First-principles data

Calculations on CH2CHCHC(ads) → CHCHCHC(ads) + H(ads) on Al/Cu-terminated θ-CuAl2(101) with rev-vdW-DF2 (remark: not checked against measurements; the surface itself rearranges) yield a reaction energy (each species adsorbed separately) of 0.30 eV.

Calculations on N on Si's site with added H near the interface of Si3N4 on Si(001) (2.1 Å into the Si from interface 1) with HISS (remark: one site in one model; shallow levels aren't counted; includes a wider rearrangement of the stack) yield a stable charge across the gap of Si of 0.00 e.

Calculations on the vapor-phase conversion of ZrCl4 and SiF4 into ZrCl3F and SiClF3 by exchange of ligands with CCSD(T)//ωB97X-D3(BJ) (remark: not checked against measurements) yield a reaction enthalpy at 298 K of 41.9 kJ/mol.

With PBEsol on r²SCAN geometries, we obtain for a recoiling Te atom in Sb2Te3 (tetradymite structure, bonded to 3 Sb, 140-atom cell at 0 K, at r2SCAN+rVV10's lattice, kicked about 3° off [11-20], 42° from pointing at a bonded neighbour, on a line that passes 0.2 Å from the Te atom 4.3 Å ahead, one trajectory after a recoil of 8.29 eV) (remark: not checked against measurements) a potential energy over the perfect crystal's (at the trajectory's highest frame) of 5.42 eV.

Calculations on the band of the Ir-H stretch of IrH bonded to 9 Ir (2 modes per cell) at the reacting site after the step H2 → H* + H* (H2 dissociates at a bond to H) on clean Ir(111) (1.0 nm² cell) with r²SCAN+rVV10 (remark: the product may have lower forms) yield a mean length of the stretching bonds of 1.591 Å and a Cartesian force constant between the bond's two atoms (along the bond) of 16.6 eV/Å².

Calculations on the etch step *Al + *NH + HF(g) + HF(g) → *Al-F + *NH-H + HF(g) (HF splitting its H-F bond over Al and NH, with a second HF as the proton's relay) on (10-10)-oriented AlN with one Al–OH bond per surface Al and one N–H bond per surface N (0.93 nm² cell) with rev-vdW-DF2//r²SCAN+rVV10 (remark: not checked against measurements; the surface is metastable, as it has a lower form) yield a co-adsorption energy of both molecules before reaction (negative if bound) of -1.47 eV.

With harmonic transition-state theory on rev-vdW-DF2, we obtain for the reaction Ti(CH3CH(CH3)O)4* → Ti(CH3CH(CH3)O)3* + CH3CH(CH3)O* on Si/Ti-terminated Ti5Si3(0001) (remark: this method missed its lab check on barriers; the program warned about an electronic state) a log10 of the forward rate constant in s⁻¹ (200 °C) of 9.2, a log10 of the forward rate constant in s⁻¹ (300 °C) of 9.9, a log10 of the forward rate constant in s⁻¹ (400 °C) of 10.3, a log10 of the backward rate constant in s⁻¹ (300 °C, per site at unit coverages) of -5.9 and a log10 of the reaction probability per collision from the gas (300 °C) of 0.0.

With r²SCAN+rVV10, we obtain for cation-codoped polar orthorhombic HfO2 containing Ca (3.12% of cation sites) and Nb (6.25% of cation sites) (stress-free, one quasi-random Hf29Nb2CaO64 cell, uniform polarization reversal through the tetragonal structure) a volume per cation site (at the transition state) of 33.26 Å³ and a calculated band gap (at the transition state) of 3.7 eV.

Calculations on Si replacing Al near the interface of an amorphous Al2O3 layer on amorphous SiO2 (4.9 Å into the amorphous Al2O3 from interface 2, at a site bonded to 5 O, Fermi level at the VBM of amorphous Al2O3, against Si and fcc Al) with r2SCAN (remark: one site in one model; includes a wider rearrangement of the stack; not converged with the cell's size; not checked against measurements) yield a formation energy (charge -1) of 7.34 eV.

With HSE06, we obtain for Ca on Hf's site next to S on O's site in monoclinic HfO2 (P21/c) (charge -1, spin 1/2, on the O site with 3 Hf at a mean 2.08 Å, about C1 symmetry, nucleus: Hf with 6 O at 2.03 to 2.20 Å and 1 S at 2.47 Å, 2.47 Å from the atom with the most spin) (remark: this charge is never the stable one; the isotropic part lacks core polarization) an isotropic ¹⁷⁷Hf hyperfine coupling a of -13.6 MHz and an axial ¹⁷⁷Hf hyperfine coupling b (A∥ = a + 2b) of -0.74 MHz.

Calculations on the surface step Si2H6* + Br* → SiH3SiH2* + HBr* on the Si-terminated TaSi2(10-12) surface carrying 7.9 preadsorbed Br per nm² (1.53 nm² cell) with optB88-vdW//rev-vdW-DF2 (remark: the same calculation in rev-vdW-DF2 missed its lab check on clean surfaces' barriers; the surface itself rearranges; an adsorbed state may be short-lived; the layer has a lower arrangement that the search missed; the barrier may be too high, as the path starts above the reactants' lowest state; the layer rearranges into a higher form than its reference, and a lower one may exist; may include a further rebuilding of the surface) yield a reverse activation barrier from the separately adsorbed products of 1.18 eV.

Calculations on Hf-O bond cleavage in the Hf(OH)3-OTi(OH)3 cluster model of doped or mixed HfO2 by HCl in aqueous solution (3 further explicit waters, etchant at 1 mol/L, its parts already together, a path on which the metal first binds the new group) with PBE0-D3(BJ)/SMD//B3LYP-D4 (remark: this method missed its lab check; includes the metal's uptake of water; the metal may hold too few waters; forms with a further bridge, which can be much lower, were left out) yield a Gibbs energy of the product complex relative to the separated reactants (25 °C) of -43.8 kJ/mol.

Calculations on an I atom (bonded to Co and Si of the surface) of reacted TiI4 (split into I3Ti (on Co and Si) and I (on Co and Si)) on pristine CoSi2(111) terminated by a complete Si–Co–Si triple layer (coverage 0.91 per nm²) with r²SCAN on r²SCAN+rVV10 geometries (remark: other products may be lower) yield a Bader charge of I (ground state) of -0.28 e, a Bader charge of I (with the core hole, counting its charge) of 0.07 e and an adsorbate's gain of Bader electrons with the core hole (which overstates the charge transfer) of 0.73.

With r2SCAN, we obtain for an O atom (bonded to 3 In and 1 Zn; 2.95 Å from the defect) at interstitial H (charge -1; as H on metal; nearest metals Zn at 1.6 Å, In at 2.0 Å, In at 2.7 Å, Zn at 2.7 Å and Zn at 2.8 Å) in amorphous In-Zn oxide (In:Zn = 1:1) (remark: such values missed their lab check; a learned potential made the glass; usually not the lowest form at this charge; includes a lasting rearrangement of the glass) a quadrupole coupling C_Q of ¹⁷O of -2.33 MHz and a field-gradient asymmetry η of 0.26.

Calculations on a C–Sc defect pair (CSi–ScSi) in 4H-CSi (4H polytype, charge -1, on the Si site with 4 C at 1.88 to 1.89 Å, atom: C with 4 C at 1.60 to 1.71 Å, part of the defect) with PBEsol ΔSCF on r²SCAN geometries (remark: such values missed their lab check) yield a core-level C 1s binding-energy shift (relative to the mean over C's sites in the perfect crystal) of 2.80 eV.

Calculations on solid Pb(C12H28NP2Te2)2 (C12H28NP2Te2 has SMILES CC(C)P(=[Te])(N=P([Te-])(C(C)C)C(C)C)C(C)C) (molecular crystal, space group C2/c, 4 formula units per primitive cell) with PBE0-D4//rev-vdW-DF2 (remark: the same calculation in rev-vdW-DF2 missed its lab check on differences between like compounds) yield a static sublimation energy (no vibrations) of 209.3 kJ/mol, a sublimation enthalpy at 298 K (estimated as the static energy minus 2RT) of 204.4 kJ/mol and a D4 dispersion part of the static sublimation energy of 233.2 kJ/mol.